{"formula": "BiAsSe3", "sg": "R3m", "case": "freestanding sheet, 1 layer", "xc": "r2SCAN+rVV10", "valence band maximum below the vacuum level [eV]": 5.95}
{"formula": "MgPbSSe", "sg": "P-6m2", "case": "substitutional Sb impurity at the S site (next to 6 Mg), 1 in 8", "xc": "DFT (PBEsol)", "remark": "doubtful: the moment doesn't fit the electron count, so bands are partly filled on this k-mesh", "total magnetic moment per cell [μB]": 0.889, "maximum site-projected spin moment [μB]": 0.261}
{"formula": "Sr2SiGeH12", "sg": "R-3m", "xc": "DFT (PBEsol)", "remark": "doubtful: the cell and its end members may not have kept one structure", "ΔH_mix relative to SrGeH6 (R-3m) and SrSiH6 (R-3m) [meV/atom]": 0.955}
{"formula": "MgCd3Te3Se", "sg": "R3m", "xc": "DFT (PBEsol)", "average electron effective mass [m_e]": 0.09}